First-principles data

When Ti2NbCu6Al3 in P4/mmm (-1.5% biaxial strain in the (001) plane) is calculated with PBEsol, the magnetization M is 0.08 Bohr magnetons per atom.
When Gd₂LaOSn in #123 is calculated with HSE06 (remark: not the ground state), the magnetization M is 3.20 Bohr magnetons per atom.